DFT results

Compound & System & Functional & Remark & Shortest Mo_ads–Ti_surf bond distance [Å] \\
\hline
MoCl$_{5}$ on unpassivated, bare Ti(0001) & coverage 0.84 per nm², intact & rev-vdW-DF2 & the program warned about an electronic state; at best metastable, as a reacted form is lower in r2SCAN+rVV10 & 2.55 \\